First-principles data

r2SCAN with HSE06 band edges run on ordered inverse spinel Zn2SnO4 (P4122, no. 91), Zn-site P (PZn), Wyckoff position 4c, coordinated by 4 O at an average distance of 1.99 Å, most favourable growth conditions, Δμ_P = -1.92 eV and Δμ_Zn = -0.48 eV relative to the elemental phases (remark: an unsure finite-size correction; not checked against measurements) finished: defect formation energy at the valence band maximum (q = +3) = -5.96 eV, formation energy for EF in the middle of the band gap = -1.05 eV
optB88-vdW//rev-vdW-DF2 run on O2_ads → 2 O_ads on Rh(111) (preadsorbed Cp, 1.9 nm⁻²), simulation cell of 1.57 nm² in the surface plane (remark: the same calculation in rev-vdW-DF2 missed its lab check on clean surfaces' barriers) finished: forward barrier Ea,fwd, referenced to the adsorbed reactant = 0.05 eV, activation barrier for the back reaction starting from separately adsorbed products = 2.58 eV
HSE06 on r2SCAN geometries run on GaAs (F-43m) with a substitutional zinc concentration of 1.4×10²¹ cm⁻³ (6.25% of the gallium sublattice), periodic neutral impurities, r2SCAN lattice of the undoped host, spin-orbit coupling neglected (remark: not checked against measurements) finished: root-mean-square matrix element for hole scattering by dopants, multiplied by the cell volume, at wavevector transfer 0.78 Å⁻¹ and 0.29 eV from the band edge = 60 eV Å³
harmonic transition-state theory on optB88-vdW//rev-vdW-DF2 run on the reaction AlH2* → AlH* + H* on Al/Sc-terminated Al3Sc(111) (remark: the same calculation in rev-vdW-DF2 missed its lab check on barriers) finished: 200 °C forward rate constant, log10(k/s⁻¹) = 8.1, 300 °C forward rate constant, log10(k/s⁻¹) = 9.0, 400 °C forward rate constant, log10(k/s⁻¹) = 9.6, log10 kb (s⁻¹ per site, unit coverages) at 300 °C = 8.4
binary-encounter-Bethe (BEB) theory on Hartree-Fock orbitals with an ωB97M-V threshold run on gaseous HfCl4(py), name: tetrachloro(pyridine)hafnium (remark: not checked against measurements; Hartree-Fock's electronic state may differ from DFT's) finished: 12 eV total electron ionisation (EI) cross-section = 0.258 Å², 15 eV total electron ionisation (EI) cross-section = 2.97 Å², 20 eV total electron ionisation (EI) cross-section = 9.05 Å², 30 eV total electron ionisation (EI) cross-section = 17.6 Å², 50 eV total electron ionisation (EI) cross-section = 24.9 Å², 70 eV total electron ionisation (EI) cross-section = 26.5 Å²
harmonic transition-state theory on RPBE//rev-vdW-DF2 run on CH3CHCH2* → CH2CHCH2* + H* on Si-precovered Co/Si-terminated CoSi(100) (15.4 Si/nm²), simulation cell of 1.17 nm² in the surface plane (remark: the surface itself rearranges; the layer rearranges into a higher form than its reference, and a lower one may exist; the barrier may be too high, as the path starts above the reactants' lowest state) finished: log10 kb (s⁻¹ per site, unit coverages) at 300 °C = 2.9
ωB97M-V/SMD//B3LYP-D4 run on the first transition state in the aqueous cleavage of the Si-C bond of SiF-CH2 at a corner of the cage Si4(CH2)6, whose other corners bear H (a cluster model of SiC) by HF2⁻, 3 further explicit waters, etchant at 1 mol/L, associative path; at this point: Si-F forms finished: bond order (Wiberg) of the Si–C linkage to the departing fragment = 0.72, IAO partial charge of the central Si = 1.60 e, IAO charge q(C) of the leaving atom = -1.10 e, bond order (Wiberg) of the nascent Si–F bond = 0.24
B3LYP-D4/C-PCM run on second transition state in the aqueous cleavage of the Si-O bond of Si(OH)2F-OSi(OH)3 (a cluster model of SiO2) by F⁻ with NH4⁺, 3 further explicit waters, etchant at 1 mol/L, its parts already together, associative path; at this point: Si-O breaks finished: Si–O(leaving group) distance = 2.644 Å, unsigned wavenumber of the imaginary mode = 37 cm-1